Computed values

Compound	Symmetry	System	Theory	Remark	Result
Ti2CN	I41/amd	oxygen trapped by the titanium vacancy, O coordination: 5 Ti, host C off-site, includes vacancy creation, reference states: gaseous O2 for O, pure element for removed Ti	r2SCAN+rVV10 on rescaled r2SCAN geometries	not checked against measurements	solution energy (without zero-point energy) 2.22 eV; solution energy (with zero-point energy from r2SCAN) 2.24 eV
gas-phase dissociative ionization e⁻ + YEt2(OH) → YEt(OH) + C2H5⁺ + 2 e⁻	-	-	CCSD(T)//ωB97X-D3(BJ)	not checked against measurements	thermochemical threshold energy at 0 K 10.82 eV
organosilicate glass (SiCOH) with CH3/Si = 1 (Si22C22O33H66 model)	-	reaction Si-CH3 + HBr → Si-Br + CH4 of one molecule with one Si-CH3 bond, site selected as typical, Si–C distance 1.84 Å, first shell of 3 O and 1 C for the attacked Si, 3 H and 1 Si for the leaving C, Si–C–neighbor angles 109°, 112°, 112°	PBE0-D3(BJ) on r2SCAN+rVV10 geometries	not checked against measurements; the glass is a bond-switching model	energy of the molecule beside the bond before it reacts (relative to the free gas and the empty glass) -0.51 eV
H-terminated Si(111) with one H per top-layer Si atom	-	etch step (*Si)GeBr3 + H(g) → *Si• + GeHBr3(g) (H• breaking the last Ge-Si back bond, from the Ge side), 1.15 nm² slab cell	r2SCAN+rVV10	this method missed its lab check on barriers; semilocal DFT tends to lower or remove radicals' barriers	activation barrier (from the adsorbed state) 0.22 eV; transition-state energy (relative to the separated reactants) 0.16 eV
monoclinic hafnium dioxide	-	N-for-O substitution paired with a Zr-for-Hf substitution, charge 0, spin 1/2, on the O site with 3 Hf at a mean 2.08 Å, about C1 symmetry, nucleus: Zr with 6 O at 2.04 to 2.25 Å and 1 N at 2.19 Å, part of the defect, 2.19 Å from the atom with the most spin	r2SCAN on HSE06 geometries	this charge is never the stable one; the isotropic part is numerically unsure by about 3 MHz; the isotropic part lacks core polarization; in a test radical the isotropic part was over 25% off the all-electron value	isotropic ⁹¹Zr hyperfine coupling a 11.2 MHz
alpha-quartz silicon dioxide	-	Zr-for-Si substitution paired with interstitial Cu, lowest formation energy configuration for each q	HSE	not checked against measurements	relaxation volume (charge +1, Fermi level at the valence band top) 28.2 Å³; relaxation volume (charge +1, Fermi level at the conduction band bottom) 45.1 Å³; slope of the formation energy with tensile biaxial strain in the (001) plane (charge +1, Fermi level at the valence band top) -116 meV/%; slope of the formation energy with tensile strain under uniaxial stress along [100] (charge +1, Fermi level at the valence band top, minimum over orientations) -86 meV/%; slope of the formation energy with tensile strain under uniaxial stress along [100] (charge +1, Fermi level at the valence band top, maximum over orientations) 4 meV/%
zirconium disilicide	Cmcm	vacancy-mediated migration of Re, on Zr's site, paired with a Zr vacancy, axes c < a < b	RPBE on r2SCAN geometries	the same calculation in r2SCAN missed its lab check; an upper bound	activation energy of diffusion at a fixed vacancy concentration 3.45 eV
PtAl2	Fm-3m	Br trapped at a vacancy of Pt	RPBE on rescaled r2SCAN geometries	not checked against measurements; the lowest interstitial has a host atom off its site, which may take a high barrier to reach; in the undisturbed crystal it would dissolve less, bind to vacancies much more strongly and perhaps move faster	log10 of the vacancies per host atom needed to trap half of the Br (100 °C) -30.5; log10 of the vacancies per host atom needed to trap half of the Br (400 °C) -16.8; log10 of the vacancies per host atom needed to trap half of the Br (800 °C) -10.5
single Al adatom at a B-type step on Al(111) with Ge in every other edge site	-	-	transition-state theory on RPBE with r2SCAN+rVV10's prefactor	the same calculation in r2SCAN+rVV10 missed its lab check on barriers; the adatom is metastable, as it's lower once it enters or rearranges the surface; the added element's arrangement is assumed; only a scale, as the barrier is under 3 kT	rate per path of descending the step by a hop (250 °C) 2.7e+11 s⁻¹; rate per path of descending the step by a hop (400 °C) 4.5e+11 s⁻¹
wurtzite aluminium nitride	P63mc	Ta-for-Al substitution, charge +1, spin 1/2, about Cs symmetry, nucleus: Al with 4 N at 1.88 to 1.91 Å, 3.26 Å from the atom with the most spin	PBEsol on HSE06 geometries	-	quadrupole coupling eQVzz/h of ²⁷Al 2.17 MHz; net spin on the atom (in its Voronoi cell) 0.016 electrons
single Zn atom adsorbed at the B step edge (triangular microfacet) of Ir(111)	-	-	GGA-PBEsol	the same calculation in r2SCAN+rVV10 missed its lab check on barriers	hopping barrier on the upper terrace 0.151 eV; hopping barrier along the step's foot 0.315 eV; barrier for descending the step by a hop, from its upper edge 0.226 eV; Ehrlich-Schwoebel barrier by a hop (descent saddle less terrace saddle) 0.000 eV
alpha-Al2O3	R-3c	Hf on Al's site next to N on O's site, in its lowest form at each charge	DD-r2SCAN	the supercell may bias an open shell's anisotropy; not checked against measurements	lowest principal value of the elastic dipole (positive if it expands the crystal) (charge +1, Fermi level at the valence band top) 16.9 eV; middle principal value of the elastic dipole (positive if it expands the crystal) (charge +1, Fermi level at the valence band top) 21.0 eV; highest principal value of the elastic dipole (positive if it expands the crystal) (charge +1, Fermi level at the valence band top) 25.5 eV